Relaxed structures from a DFT study of a Si dangling bond (backed by three O) near the interface of SiO2 on Si0.5Ge0.5(001) strained to Si

They can include metastable forms and reference structures, such as a clean host or a free molecule. Learned potentials proposed many of the starting structures, and made any amorphous part.

A reaction's end (Ge44H8O69Si89), relaxed in r2SCAN:
210
Lattice="10.8886 0 0 0 10.8886 0 0.5626 0.159 30.5215" pbc="T T T"
O 2.896 8.169 0.136
O 8.402 2.684 0.267
Si 4.401 4.161 0.621
Si 1.713 7.1 0.584
Si 1.303 1.217 0.675
Si 3.982 9.31 0.654
Si 7.31 1.555 0.77
Si 7.5 7.345 0.785
Si 9.126 9.105 0.769
Si 9.466 3.799 0.859
Si 2.808 5.402 1.87
Ge 5.724 2.805 2.036
Si 8.32 5.497 2.016
Ge 0.147 8.236 1.959
Ge 5.632 8.213 1.987
Si 2.817 10.88 1.984
Si 8.28 10.827 2.137
Ge 0.12 2.619 2.17
Ge 4.221 1.392 3.349
Ge 4.206 6.754 3.329
Si 1.542 4.078 3.391
Ge 9.726 6.798 3.435
Si 1.501 9.557 3.424
Si 7.022 4.156 3.477
Si 6.886 9.557 3.507
Ge 9.631 1.267 3.568
Si 2.878 8.177 4.748
Si 2.898 2.767 4.789
Ge 5.562 5.426 4.845
Si 8.319 8.195 4.806
Si 8.326 2.764 4.861
Ge 0.179 5.392 4.851
Ge 0.158 10.807 4.932
Ge 5.528 10.904 4.876
Ge 1.558 1.384 6.227
Si 4.2 4.079 6.248
Ge 1.573 6.814 6.218
Ge 6.982 6.824 6.228
Si 4.157 9.511 6.224
Ge 6.966 1.394 6.253
Si 9.669 4.068 6.261
Si 9.624 9.487 6.282
Si 2.875 5.422 7.648
Si 8.307 5.408 7.626
Ge 0.156 8.166 7.65
Ge 5.582 8.214 7.636
Si 2.844 10.854 7.634
Si 8.295 10.866 7.649
Ge 0.166 2.743 7.668
Ge 5.591 2.771 7.667
Ge 4.186 1.355 9.023
Ge 9.654 6.765 9.039
Ge 9.64 1.35 9.07
Si 1.552 4.081 9.059
Si 6.99 4.096 9.067
Ge 4.21 6.809 9.064
Si 1.516 9.528 9.054
Si 6.954 9.548 9.057
Si 8.304 8.169 10.4
Si 2.892 2.745 10.451
Si 8.311 2.755 10.478
Ge 5.608 5.419 10.478
Ge 11.038 5.381 10.461
Si 2.861 8.209 10.457
Ge 11.028 10.843 10.482
Ge 5.557 10.889 10.454
Si 9.6 9.48 11.822
Ge 1.565 1.358 11.86
Ge 6.918 1.403 11.879
Si 4.226 4.072 11.872
Si 9.668 4.065 11.892
Ge 1.545 6.779 11.851
Ge 7.011 6.816 11.875
Si 4.175 9.57 11.864
Ge 10.962 8.114 13.214
Ge 5.59 8.244 13.208
Si 8.222 10.803 13.178
Ge 11.074 2.726 13.273
Si 2.913 5.412 13.261
Si 8.345 5.415 13.293
Si 2.868 10.888 13.328
Ge 5.566 2.795 13.377
Ge 9.606 1.245 14.507
Ge 4.272 6.848 14.632
Si 1.461 9.44 14.559
Si 1.596 4.075 14.662
Si 7.024 4.146 14.748
Si 6.919 9.538 14.679
Ge 4.176 1.396 14.828
Ge 9.647 6.777 14.767
Si 10.938 10.717 15.864
Si 8.379 2.656 15.971
Si 2.804 8.166 15.973
Ge 11.132 5.383 16.101
Ge 5.82 5.706 16.128
Si 8.272 8.234 16.088
Si 3.027 2.992 16.227
Ge 5.622 10.887 16.181
O 1.087 0.891 16.559
Si 10.084 3.603 17.254
Si 7.321 1.163 17.426
Si 4.237 4.598 17.367
Si 1.834 6.579 17.404
Si 3.981 9.603 17.359
Si 9.446 9.75 17.378
Si 0.808 1.993 17.716
O 2.302 2.645 17.717
Ge 6.952 7.176 17.78
O 3.072 5.632 17.917
O 8.417 10.926 17.92
H 3.067 10.553 18.053
H 9.654 3.992 18.609
O 6.816 2.005 18.731
O 5.021 3.97 18.65
O 1.119 7.206 18.726
O 10.003 8.958 18.707
Si 5.344 8.549 18.884
O 11.225 1.171 19.03
Si 6.33 3.398 19.397
O 7.554 4.472 19.435
O 9.605 6.409 19.479
Si 10.646 7.665 19.457
Si 8.022 6.024 19.665
O 5.954 9.835 19.731
O 4.746 7.523 20.026
Si 10.937 1.217 20.617
O 5.863 3.093 20.898
O 9.347 1.161 20.98
O 11.051 8.131 20.953
O 0.683 2.595 21.14
Si 5.659 10.39 21.23
O 4.665 0.77 21.292
O 7.755 6.327 21.254
O 0.723 10.769 21.255
O 3.269 2.945 21.509
Si 4.559 7.658 21.634
Si 4.727 2.324 21.745
O 1.616 4.959 21.839
O 7.058 10.877 21.849
Si 10.955 9.435 21.906
Si 1.79 3.343 22.036
O 3.029 7.28 21.991
Si 8.611 0.255 22.118
O 4.955 9.178 22.055
O 9.378 9.719 22.171
O 5.503 6.635 22.444
Si 7.002 6.092 22.677
Si 2.319 6.064 22.787
O 6.988 4.531 23.133
O 5.21 2.509 23.282
O 0.814 9.153 23.304
O 8.743 1.002 23.538
O 1.505 2.852 23.547
O 3.461 5.251 23.598
O 1.286 6.643 23.876
O 7.647 6.946 23.893
Si 6.2 3.494 24.109
H 1.953 3.271 24.29
Si 0.637 8.011 24.433
O 9.974 7.74 24.683
Si 8.108 1.224 25
O 7.203 2.567 24.972
Si 3.915 5.143 25.135
O 5.328 4.372 25.156
Si 8.563 7.207 25.199
O 7.223 10.802 25.412
O 2.732 4.251 25.806
O 4.055 6.605 25.8
O 1.317 8.466 25.807
O 9.346 1.465 26.012
O 8.75 5.811 26.018
O 7.955 8.354 26.177
O 5.441 8.864 26.224
H 2.657 10.548 26.272
Si 6.902 9.564 26.418
O 0.793 2.687 26.689
Si 4.543 7.686 26.907
Si 2.062 9.374 26.917
Si 2.071 3.579 27.117
Si 10.178 2.243 27.151
O 9.386 3.622 27.506
Si 9.008 5.206 27.499
O 3.24 8.418 27.543
O 3.203 2.646 27.792
O 5.372 4.166 27.918
O 6.97 10.192 27.916
O 5.413 6.852 28.005
O 0.973 9.859 28.021
O 1.676 4.767 28.126
O 10.24 6.043 28.175
O 5.447 1.467 28.289
O 7.648 5.412 28.345
O 10.353 1.178 28.368
H 3.04 0.5 28.534
Si 4.635 2.845 28.516
Si 6.058 5.483 28.594
H 3.235 10.806 28.942
Si 6.239 0.241 29.012
Si 0.623 5.552 29.063
Si 10.985 10.735 29.065
O 9.86 9.756 29.71
O 1.445 6.752 29.772
H 7.754 7.292 29.875
O 5.239 10.185 29.872
O 7.337 0.937 29.962
O 4.43 3.164 30.094
O 10.931 4.514 30.145
H 2.423 2.289 30.199
O 5.77 5.412 30.197
O 0.95 0.299 30.362

A reaction's end (Ge44H8O69Si89), relaxed in r2SCAN:
210
Lattice="10.8886 0 0 0 10.8886 0 0.5626 0.159 30.5215" pbc="T T T"
O 2.865 8.152 0.142
O 8.378 2.662 0.252
Si 4.392 4.138 0.635
Si 1.692 7.079 0.594
Si 3.937 9.313 0.63
Si 1.321 1.228 0.706
Si 9.14 9.098 0.745
Si 7.282 1.538 0.762
Si 9.45 3.776 0.837
Si 7.502 7.344 0.759
Si 2.797 5.387 1.873
Ge 5.622 8.221 1.944
Ge 5.72 2.793 2.05
Si 8.314 5.489 1.994
Ge 0.138 8.227 1.967
Si 2.814 10.871 2.006
Si 8.278 10.815 2.116
Ge 0.106 2.623 2.173
Ge 4.205 6.758 3.308
Ge 4.22 1.382 3.362
Si 1.531 4.074 3.396
Ge 9.713 6.785 3.429
Si 1.49 9.548 3.432
Si 7.022 4.155 3.472
Si 6.879 9.546 3.485
Ge 9.619 1.258 3.558
Si 2.877 8.169 4.744
Si 2.889 2.759 4.791
Ge 5.557 5.428 4.832
Si 8.307 8.186 4.795
Si 8.322 2.759 4.855
Ge 0.171 5.389 4.852
Ge 0.145 10.804 4.931
Ge 5.533 10.892 4.872
Ge 1.549 1.377 6.226
Ge 6.964 1.389 6.249
Si 4.195 4.079 6.238
Ge 1.57 6.81 6.215
Ge 6.975 6.819 6.224
Si 4.155 9.504 6.22
Si 9.664 4.061 6.26
Si 9.612 9.479 6.274
Si 2.871 5.418 7.643
Si 8.301 5.403 7.621
Ge 0.15 8.164 7.642
Ge 5.578 8.209 7.635
Si 2.84 10.848 7.629
Si 8.291 10.861 7.645
Ge 0.161 2.738 7.668
Ge 5.586 2.768 7.658
Ge 4.182 1.353 9.017
Ge 9.65 6.762 9.033
Si 1.511 9.524 9.048
Ge 9.635 1.344 9.067
Si 1.549 4.078 9.056
Si 6.985 4.091 9.061
Ge 4.205 6.804 9.061
Si 6.95 9.545 9.055
Si 2.889 2.742 10.447
Si 8.302 8.167 10.396
Ge 5.554 10.889 10.45
Si 8.307 2.752 10.473
Ge 5.605 5.415 10.474
Ge 11.035 5.38 10.455
Si 2.856 8.206 10.452
Ge 11.026 10.839 10.479
Ge 1.541 6.778 11.847
Si 9.597 9.478 11.82
Ge 1.563 1.355 11.855
Ge 6.915 1.401 11.877
Si 4.223 4.069 11.87
Si 9.665 4.064 11.884
Ge 7.009 6.813 11.87
Si 4.171 9.569 11.857
Ge 10.961 8.114 13.213
Ge 5.588 8.244 13.2
Si 8.221 10.803 13.176
Ge 11.072 2.726 13.265
Si 2.912 5.411 13.256
Si 8.344 5.414 13.287
Si 2.867 10.886 13.323
Ge 5.564 2.792 13.377
Ge 9.607 1.246 14.504
Ge 4.272 6.848 14.625
Si 1.462 9.441 14.557
Si 1.594 4.074 14.654
Si 7.023 4.147 14.745
Si 6.914 9.539 14.673
Ge 4.174 1.392 14.826
Ge 9.644 6.775 14.763
Si 10.938 10.719 15.861
Si 8.378 2.657 15.967
Si 2.808 8.167 15.969
Ge 11.132 5.381 16.094
Ge 5.82 5.71 16.123
Si 8.265 8.233 16.079
Si 3.026 2.992 16.219
Ge 5.618 10.883 16.184
O 1.085 0.88 16.578
Si 10.085 3.601 17.249
Si 7.32 1.163 17.423
Si 4.239 4.597 17.358
Si 1.837 6.576 17.391
Si 3.979 9.598 17.369
Si 9.441 9.75 17.364
Si 0.811 1.995 17.722
O 2.304 2.65 17.711
Ge 6.946 7.185 17.777
O 3.075 5.631 17.91
O 8.418 10.927 17.915
H 3.061 10.551 18.054
O 5.023 3.965 18.64
H 9.66 3.992 18.605
O 6.82 2.004 18.731
O 1.123 7.206 18.711
O 10.004 8.957 18.689
Si 5.348 8.557 18.901
O 11.235 1.199 19.053
Si 6.338 3.405 19.386
O 7.561 4.478 19.41
Si 10.647 7.664 19.437
O 9.608 6.408 19.458
Si 8.025 6.029 19.649
O 5.956 9.853 19.735
O 4.779 7.532 20.061
Si 10.953 1.234 20.641
O 5.882 3.121 20.894
O 11.052 8.132 20.929
O 9.364 1.185 21.01
O 0.703 2.607 21.176
O 7.76 6.328 21.238
Si 5.666 10.422 21.23
O 4.674 0.804 21.286
O 0.726 10.771 21.262
O 3.288 2.988 21.504
Si 4.743 2.357 21.741
Si 4.593 7.686 21.669
O 7.066 10.91 21.846
O 1.627 4.994 21.876
Si 10.951 9.428 21.89
O 3.067 7.294 22.03
Si 8.621 0.261 22.129
Si 1.814 3.375 22.051
O 4.963 9.218 22.067
O 9.374 9.716 22.152
O 5.554 6.695 22.501
Si 7.05 6.119 22.686
Si 2.357 6.081 22.828
O 7.014 4.561 23.147
O 5.227 2.54 23.278
O 0.805 9.117 23.276
O 8.759 0.969 23.567
O 1.554 2.889 23.568
O 3.499 5.244 23.615
O 7.769 6.968 23.866
O 1.359 6.664 23.952
Si 6.227 3.511 24.11
H 2.009 3.317 24.303
Si 0.699 8.043 24.472
H 0.9 0.918 24.618
H 0.672 0.239 24.807
O 10.062 7.741 24.827
Si 8.101 1.211 25.016
O 7.224 2.57 24.959
O 5.364 4.375 25.175
Si 3.94 5.123 25.156
Si 8.608 7.217 25.226
O 7.192 10.805 25.423
O 2.767 4.205 25.813
O 4.051 6.577 25.835
O 1.431 8.623 25.772
O 8.724 5.81 26.039
O 9.313 1.44 26.059
O 7.96 8.366 26.176
O 5.441 8.833 26.212
Si 6.887 9.557 26.421
H 2.884 10.602 26.419
O 0.772 2.697 26.667
Si 4.56 7.662 26.926
Si 2.179 9.435 26.954
Si 2.054 3.569 27.118
Si 10.174 2.236 27.162
O 9.381 3.613 27.513
Si 8.989 5.19 27.513
O 3.271 8.39 27.586
O 3.142 2.623 27.845
O 5.31 4.163 27.927
O 6.926 10.174 27.926
O 5.442 6.842 28.019
O 1.652 4.788 28.089
O 1.097 9.938 28.053
O 10.207 6.041 28.198
O 5.402 1.458 28.253
O 10.384 1.19 28.389
O 7.627 5.353 28.363
Si 4.592 2.829 28.525
Si 6.04 5.455 28.608
Si 6.173 0.235 28.998
Si 0.603 5.537 29.059
Si 11.038 10.755 29.078
O 9.918 9.746 29.689
O 1.417 6.729 29.787
O 5.107 10.217 29.821
H 7.759 7.278 29.851
O 7.26 0.916 29.974
O 4.442 3.128 30.113
O 10.928 4.467 30.12
H 2.446 2.287 30.225
O 5.754 5.392 30.21
O 0.977 0.306 30.392

A reaction's end (Ge44H8O69Si89), relaxed in HSE06:
210
Lattice="10.8886 0 0 0 10.8886 0 0.5626 0.159 30.5215" pbc="T T T"
O 2.902 8.162 0.155
O 8.399 2.685 0.287
Si 4.409 4.172 0.626
Si 1.722 7.093 0.598
Si 1.315 1.2 0.685
Si 3.983 9.305 0.669
Si 7.31 1.553 0.779
Si 7.517 7.343 0.804
Si 9.14 9.108 0.777
Si 9.466 3.795 0.874
Si 2.82 5.407 1.884
Ge 5.722 2.803 2.042
Si 8.325 5.493 2.034
Ge 0.153 8.232 1.97
Ge 5.642 8.21 1.994
Si 2.814 10.863 2.004
Si 8.284 10.825 2.143
Ge 0.13 2.612 2.172
Ge 4.214 6.756 3.34
Ge 4.219 1.388 3.355
Si 1.552 4.075 3.393
Ge 9.73 6.797 3.446
Si 1.502 9.547 3.442
Si 7.022 4.153 3.486
Si 6.893 9.556 3.512
Ge 9.635 1.266 3.573
Si 2.9 2.765 4.795
Si 2.883 8.173 4.759
Si 8.322 8.195 4.811
Si 8.328 2.763 4.863
Ge 0.186 5.387 4.854
Ge 5.565 5.424 4.853
Ge 0.157 10.804 4.94
Ge 5.53 10.902 4.878
Ge 1.56 1.382 6.231
Ge 1.578 6.808 6.224
Ge 6.986 6.822 6.232
Si 4.159 9.511 6.228
Ge 6.97 1.392 6.255
Si 4.2 4.077 6.252
Si 9.671 4.066 6.262
Si 9.622 9.485 6.287
Si 8.31 5.404 7.625
Ge 0.157 8.163 7.649
Ge 5.584 8.213 7.638
Si 2.846 10.851 7.635
Ge 0.166 2.741 7.668
Ge 5.593 2.769 7.667
Si 2.877 5.418 7.653
Si 8.295 10.864 7.651
Ge 4.187 1.355 9.022
Ge 9.655 6.763 9.038
Ge 9.639 1.349 9.07
Si 1.553 4.079 9.059
Si 6.994 4.094 9.064
Ge 4.211 6.809 9.065
Si 1.517 9.525 9.051
Si 6.956 9.547 9.058
Si 2.892 2.744 10.448
Si 8.304 8.168 10.396
Si 8.31 2.755 10.476
Ge 5.611 5.417 10.473
Ge 11.039 5.38 10.459
Si 2.858 8.209 10.455
Ge 11.029 10.84 10.477
Ge 5.558 10.889 10.453
Si 9.599 9.479 11.816
Ge 1.567 1.354 11.854
Ge 6.918 1.403 11.88
Si 4.225 4.071 11.864
Si 9.665 4.066 11.885
Ge 1.545 6.779 11.85
Ge 7.011 6.815 11.87
Si 4.17 9.572 11.858
Ge 10.959 8.117 13.211
Ge 5.585 8.243 13.198
Si 8.223 10.797 13.171
Ge 11.072 2.725 13.26
Si 2.916 5.41 13.253
Si 8.344 5.414 13.284
Si 2.868 10.886 13.323
Ge 5.56 2.794 13.372
Ge 9.609 1.243 14.495
Si 1.596 4.072 14.645
Ge 4.269 6.848 14.625
Si 1.463 9.443 14.557
Si 7.021 4.148 14.736
Si 6.915 9.535 14.666
Ge 4.171 1.394 14.823
Ge 9.639 6.778 14.758
Si 8.375 2.655 15.948
Si 10.934 10.716 15.857
Si 2.804 8.165 15.967
Ge 11.132 5.382 16.077
Ge 5.819 5.707 16.118
Si 8.255 8.228 16.078
Si 3.014 2.991 16.216
Ge 5.621 10.883 16.169
O 1.073 0.875 16.581
Si 10.077 3.606 17.225
Si 7.321 1.165 17.406
Si 4.23 4.595 17.351
Si 1.829 6.573 17.388
Si 3.984 9.6 17.353
Si 9.432 9.744 17.355
Si 0.797 1.999 17.712
O 2.288 2.65 17.7
Ge 6.944 7.171 17.78
O 3.068 5.63 17.898
O 8.415 10.927 17.893
H 3.071 10.553 18.039
O 5.021 3.968 18.627
H 9.636 4.011 18.571
O 6.817 2.014 18.704
O 1.103 7.196 18.703
O 9.993 8.944 18.672
Si 5.337 8.549 18.887
O 11.209 1.216 19.043
Si 6.324 3.397 19.38
O 7.545 4.471 19.432
Si 10.637 7.665 19.437
O 9.596 6.412 19.479
Si 8.018 6.019 19.666
O 5.943 9.833 19.732
O 4.74 7.529 20.03
Si 10.927 1.236 20.628
O 5.845 3.083 20.874
O 11.051 8.15 20.92
O 9.341 1.176 20.997
O 0.672 2.603 21.17
Si 5.654 10.389 21.229
O 0.714 10.781 21.243
O 4.66 0.766 21.29
O 7.755 6.315 21.254
O 3.261 2.938 21.513
Si 4.562 7.662 21.637
Si 4.72 2.32 21.735
O 7.054 10.874 21.841
O 1.619 4.957 21.861
Si 10.949 9.444 21.882
O 3.036 7.275 21.994
Si 8.605 0.252 22.117
Si 1.79 3.343 22.055
O 4.95 9.182 22.056
O 9.373 9.719 22.144
O 5.516 6.652 22.446
Si 7.008 6.094 22.68
Si 2.321 6.07 22.798
O 6.974 4.537 23.135
O 5.213 2.507 23.265
O 0.802 9.158 23.279
O 8.736 0.971 23.548
O 1.518 2.849 23.564
O 3.459 5.265 23.616
O 1.284 6.661 23.873
O 7.667 6.938 23.893
Si 6.193 3.489 24.101
H 1.955 3.275 24.305
Si 0.636 8.031 24.421
O 9.978 7.758 24.691
Si 8.103 1.223 25.003
O 7.201 2.563 24.953
Si 3.914 5.137 25.146
O 5.314 4.345 25.155
Si 8.571 7.218 25.202
O 7.215 10.814 25.438
O 2.725 4.256 25.817
O 4.073 6.591 25.815
O 1.325 8.504 25.78
O 9.342 1.48 26.007
O 8.766 5.832 26.03
O 7.951 8.366 26.169
O 5.441 8.86 26.236
H 2.678 10.56 26.275
Si 6.895 9.568 26.43
O 0.795 2.683 26.7
Si 4.545 7.682 26.915
Si 2.069 9.386 26.908
Si 2.068 3.579 27.126
Si 10.177 2.246 27.15
O 9.393 3.63 27.502
Si 9.015 5.213 27.504
O 3.233 8.412 27.529
O 3.208 2.658 27.8
O 5.382 4.169 27.928
O 6.949 10.191 27.93
O 5.41 6.853 28.019
O 0.976 9.867 28.009
O 1.665 4.759 28.138
O 10.242 6.041 28.194
O 5.446 1.478 28.315
O 7.651 5.419 28.341
O 10.346 1.171 28.357
H 3.051 0.487 28.487
Si 4.636 2.857 28.527
Si 6.064 5.487 28.601
H 3.245 10.799 28.907
Si 6.231 0.245 29.029
Si 0.622 5.546 29.079
Si 10.99 10.737 29.058
O 9.879 9.755 29.72
O 1.455 6.734 29.792
H 7.778 7.275 29.896
O 5.23 10.201 29.896
O 7.333 0.933 29.976
O 4.421 3.19 30.098
H 2.481 2.265 30.233
O 10.925 4.518 30.162
O 5.784 5.414 30.203
O 0.961 0.312 30.344

A reaction's end (Ge44H8O69Si89), relaxed in HSE06:
210
Lattice="10.8886 0 0 0 10.8886 0 0.5626 0.159 30.5215" pbc="T T T"
O 2.874 8.149 0.16
O 8.376 2.667 0.275
Si 4.401 4.151 0.637
Si 1.701 7.077 0.607
Si 3.943 9.309 0.646
Si 1.329 1.214 0.71
Si 7.284 1.538 0.775
Si 7.515 7.344 0.783
Si 9.15 9.103 0.758
Si 9.448 3.777 0.857
Si 2.81 5.394 1.884
Si 8.316 5.488 2.016
Ge 0.144 8.225 1.978
Ge 5.63 8.219 1.958
Si 2.81 10.858 2.02
Ge 5.716 2.793 2.056
Si 8.281 10.816 2.125
Ge 0.117 2.619 2.175
Ge 4.211 6.76 3.321
Ge 4.216 1.38 3.367
Si 1.541 4.074 3.398
Ge 9.717 6.786 3.442
Si 1.493 9.541 3.448
Si 7.02 4.153 3.482
Si 6.885 9.548 3.494
Ge 9.624 1.259 3.564
Si 2.891 2.76 4.796
Ge 5.559 5.428 4.842
Si 2.881 8.168 4.754
Si 8.309 8.188 4.801
Si 8.324 2.76 4.858
Ge 0.178 5.386 4.855
Ge 0.146 10.803 4.938
Ge 5.533 10.893 4.876
Ge 1.552 1.378 6.231
Si 4.194 4.078 6.244
Ge 1.574 6.807 6.221
Ge 6.978 6.82 6.229
Si 4.157 9.506 6.225
Ge 6.967 1.389 6.251
Si 9.665 4.061 6.26
Si 9.611 9.48 6.28
Si 2.873 5.415 7.649
Si 8.305 5.402 7.621
Ge 0.151 8.163 7.642
Ge 5.579 8.21 7.637
Si 2.842 10.847 7.631
Si 8.291 10.86 7.648
Ge 0.16 2.739 7.669
Ge 5.588 2.769 7.659
Ge 4.183 1.354 9.016
Ge 9.651 6.762 9.033
Si 1.512 9.523 9.046
Ge 9.634 1.345 9.068
Si 1.55 4.077 9.057
Si 6.988 4.091 9.059
Ge 4.205 6.806 9.063
Si 6.951 9.545 9.056
Si 2.889 2.742 10.444
Si 8.301 8.167 10.392
Ge 5.555 10.889 10.449
Si 8.305 2.752 10.472
Ge 5.607 5.415 10.47
Ge 11.036 5.381 10.454
Si 2.853 8.207 10.451
Ge 11.026 10.838 10.475
Ge 1.564 1.353 11.85
Ge 1.541 6.779 11.848
Si 9.596 9.477 11.814
Ge 6.915 1.402 11.878
Si 4.222 4.068 11.863
Si 9.661 4.065 11.879
Ge 7.008 6.814 11.866
Si 4.166 9.571 11.852
Si 2.914 5.41 13.248
Ge 10.957 8.118 13.211
Ge 5.582 8.244 13.191
Si 8.222 10.798 13.17
Ge 11.069 2.726 13.253
Si 8.341 5.413 13.28
Si 2.866 10.885 13.319
Ge 5.557 2.793 13.372
Ge 9.609 1.245 14.493
Si 1.593 4.072 14.639
Ge 4.268 6.848 14.619
Si 1.462 9.445 14.555
Si 7.019 4.149 14.734
Si 6.909 9.536 14.662
Ge 4.168 1.39 14.822
Ge 9.636 6.777 14.755
Si 8.373 2.656 15.946
Si 10.933 10.718 15.856
Si 2.805 8.165 15.964
Ge 11.13 5.379 16.072
Ge 5.818 5.711 16.114
Si 8.248 8.227 16.07
Si 3.013 2.992 16.208
Ge 5.616 10.88 16.172
O 1.07 0.864 16.6
Si 10.077 3.603 17.223
Si 4.23 4.594 17.343
Si 9.426 9.744 17.342
Si 7.318 1.165 17.404
Si 1.831 6.571 17.378
Si 3.981 9.595 17.361
Si 0.798 2.001 17.718
O 2.288 2.654 17.694
Ge 6.939 7.179 17.778
O 3.069 5.629 17.892
O 8.415 10.928 17.889
H 3.065 10.55 18.041
O 5.022 3.964 18.617
H 9.64 4.01 18.569
O 6.818 2.013 18.704
O 1.106 7.196 18.691
O 9.992 8.942 18.656
Si 5.34 8.556 18.901
O 11.223 1.24 19.065
Si 6.329 3.402 19.371
O 7.55 4.475 19.412
Si 10.638 7.664 19.419
O 9.6 6.409 19.462
Si 8.021 6.021 19.654
O 5.942 9.85 19.733
O 4.769 7.537 20.06
Si 10.943 1.252 20.65
O 5.858 3.108 20.871
O 11.05 8.152 20.9
O 9.357 1.198 21.022
O 0.689 2.616 21.201
O 7.763 6.313 21.243
Si 5.66 10.417 21.228
O 4.665 0.793 21.285
O 0.717 10.784 21.253
O 3.274 2.972 21.515
Si 4.732 2.347 21.733
Si 4.593 7.686 21.667
O 7.062 10.906 21.834
O 1.632 4.994 21.885
Si 10.944 9.438 21.87
O 3.072 7.291 22.031
Si 8.613 0.259 22.125
Si 1.809 3.377 22.066
O 4.963 9.215 22.067
O 9.368 9.719 22.13
O 5.561 6.7 22.492
Si 7.049 6.114 22.688
Si 2.356 6.087 22.832
O 6.997 4.559 23.151
O 5.228 2.53 23.262
O 0.793 9.122 23.258
O 8.746 0.947 23.57
O 1.552 2.902 23.584
O 3.492 5.255 23.626
O 1.352 6.678 23.942
O 7.767 6.954 23.872
Si 6.215 3.5 24.104
H 1.995 3.337 24.317
Si 0.69 8.056 24.457
H 0.968 0.931 24.599
H 0.758 0.245 24.789
O 10.054 7.753 24.811
O 7.216 2.561 24.946
Si 8.101 1.211 25.017
O 5.342 4.344 25.173
Si 3.936 5.121 25.162
Si 8.611 7.221 25.225
O 7.198 10.811 25.449
O 2.751 4.228 25.826
O 4.078 6.572 25.835
O 1.419 8.638 25.756
O 9.321 1.462 26.042
O 8.746 5.823 26.044
O 7.96 8.37 26.172
O 5.447 8.834 26.232
Si 6.89 9.559 26.436
H 2.875 10.603 26.418
O 0.778 2.699 26.687
Si 4.562 7.659 26.93
Si 2.169 9.432 26.945
Si 2.058 3.574 27.131
Si 10.175 2.24 27.16
O 9.385 3.618 27.512
Si 9.002 5.197 27.515
O 3.26 8.381 27.566
O 3.161 2.636 27.839
O 5.343 4.157 27.935
O 6.922 10.174 27.941
O 5.432 6.837 28.03
O 1.089 9.928 28.047
O 1.655 4.774 28.12
O 10.222 6.036 28.203
O 5.403 1.459 28.281
O 10.374 1.175 28.372
O 7.638 5.375 28.357
Si 4.604 2.838 28.533
Si 6.054 5.458 28.612
Si 6.176 0.235 29.017
Si 0.607 5.535 29.077
Si 11.037 10.752 29.071
O 9.928 9.746 29.704
O 1.427 6.719 29.806
O 5.117 10.22 29.846
H 7.78 7.266 29.877
O 7.263 0.916 29.989
O 4.433 3.156 30.111
O 10.916 4.482 30.142
H 2.496 2.266 30.249
O 5.774 5.393 30.213
O 0.985 0.319 30.371
